compound; system; functional; remark; d_min(Mo–F) [Å]; Mo-F bond length (max) [Å]; length of the Mo–N bond [Å]; adsorbate–substrate bond distance d(Mo–N) [Å]; height h above the top non-H atom of the adsorbate-free slab [Å]
β-Si3N4(0001) with 6.0 NH2 and 6.0 NH per nm²; "Mo atom (in F4H2MoN; bonded to 4 F and N, and to N of the surface) of the adsorbed product of the step N-MoF5* + NH3 → N-MoF4(NH2)* + HF (earlier: MoF6 binds at N-H and loses F as HF), coverage 0.67 per nm²"; r2SCAN+rVV10; the product may have lower forms; 1.91; 1.98; 1.93; 1.77; 1.5